Within DFT-LDA, BaSrTlInI₆ (space group No. 146) is found to have a mean electron effective mass of 0.84 electron masses.
Within DFT (PBEsol), MgCd3Te2Se2 (space group Cmm2) is found to have a mean electron effective mass of 0.09 electron masses.